Compound	Symmetry	Case	Functional	Remark	Calculated band gap [eV]	experiment
Mo₃WTe₈	Pmm2, orthorhombic	+2% uniaxial strain along [001]	HSE06@PBE	doubtful: the step to a band edge, which was taken from another method's bands, may not hold here	1.1	-
TiSi₃C₄	P3m1, trigonal	-	GGA-PBEsol	-	1.1	-
Na₂HCl	R-3m, rhombohedral	-	HSE06@PBE	-	5.1	-
Cd₂Hg₂S₃Se	P3m1, trigonal	-1% biaxial strain in the (11-20) plane	GGA-PBEsol	-	0.0	-
monoclinic HfO2	P21/c	-1.2% biaxial strain in the (001) plane	GGA-PBE	-	4.2	unstrained HfO2 (monoclinic, P21/c): band gap = 5.8 eV
InBN2	P3m1	-	GW (G0W0 from PBE)	-	1.3	-
AlGa₂PAs₂	Cm, monoclinic	+2% biaxial strain in the (001) plane, other dimensions held	GGA-PBE	-	1.0	-
tetragonal dimolybdenum boride	-	-1% biaxial strain in the (001) plane	GGA-PBEsol	-	0.0	unstrained Mo2B (I4/mcm): band gap = 0 eV (a metal, no gap)
Sn₄S₂SeTe	C2/m, monoclinic	on the lattice of Pb4S2SeTe	GGA-PBEsol	-	0.0	-
Zr₂SrBaO₆	P4/mmm, tetragonal	-0.75% biaxial strain in the (001) plane	LAK	-	3.9	-
GeSc₂SeTe₃	Imm2, orthorhombic	-	HSEsol	-	0.6	-
ZnCdO₂	P3m1, trigonal	+2.25% biaxial strain in the (0001) plane, other dimensions held	HSE06	-	1.4	-
Sn₂Te₃S	R-3m, rhombohedral	-	HSE06	-	0.0	-
Sn₂Li₂O₅	Ccc2, orthorhombic	-	HSE06@PBE	-	3.6	-
HfZrO4	Pc	at 5 GPa	HSE03	-	5.3	-
8H-zinc sulphide	P6₃mc, hexagonal	-	HSE06	-	3.5	band gap = 3.83 eV (8H)